Task: estimate the r²SCAN+rVV10 result for Cs4Mg2SbAsI2 (P1, No. 1).
Answer: calculated band-gap energy 1.6 eV

Task: estimate the DFT-PBE result for a neutral La vacancy in La2C3 (I-43d) (40-atom cell, La-rich).
Answer: ΔEf 1.9 eV

Task: estimate the DFT-PBEsol result for a neutral O interstitial in MgMn4O6 (P-1) (33-atom cell, from the pure elements).
Answer: ΔEf -1.7 eV

Task: estimate the rev-vdW-DF2 result for the α-Ta2C (10-10) surface (P-3m1, No. 164) (5.4 Å thick).
Answer: electron work function 3.9 eV

Q: What does DFT (LDA) give for a neutral hydrogen interstitial in MgCuO2 (I4_1/amd, No. 141) (supercell of 32 atoms)?
A: The maximum host-atom displacement is 0.321 Å.

Q: What does DFT-PBEsol give for the 3C-SiC (110) surface (F-43m, No. 216) (slab thickness 7.7 Å, H-passivated)?
A: The slab thickness between the outermost non-H nuclei is 6.133 Å and the shortest distance between non-H atoms is 1.867 Å.

Q: What does DFT-PBEsol give for the (0001) surface of Si3As3N (P63/m) (3.8 Å film)?
A: The ionization potential is 5.8 eV.

Q: What does DFT-PBE give for the CsInI2 (10-10) surface (P-3m1, No. 164) (4.5 Å thick)?
A: The mean nearest-neighbour distance is 3.505 Å, the geometric slab thickness excluding atomic radii is 2.115 Å and the minimum distance between any two atoms is 3.427 Å.

Q: What does DFT-PBEsol give for the CuPt-ordered InGaP2 (11-20) surface (R3m, No. 160) (8.1 Å thick) (remark: doubtful: it includes the strain energy of another functional's geometry)?
A: The surface energy per unit area is 0.7 J/m².

Q: What does DFT-r2SCAN give for a molybdenum substitutional on antimony in BSbO4 (I4_1/amd, No. 141) (Mo doping level: 25%) (remark: doubtful)?
A: The largest on-site spin moment is 0.595 Bohr magnetons.

Task: estimate the MACE-MPA-0 (machine-learned potential) result for GeTi3O8 (R3m, No. 160).
Answer: ΔEf -2.8 eV per atom

Q: What does DFT-PBEsol give for a copper substitutional on iron in FeAu7 (I4/mmm, No. 139) (substituted fraction x = 1/4)?
A: The unit-cell edge length a is 5.676 Å, the c-axis length is 8.206 Å, the average distance from the impurity site to the 12 nearest atoms is 2.860 Å and the ΔV/V (per-atom volumes) is -0.185 %.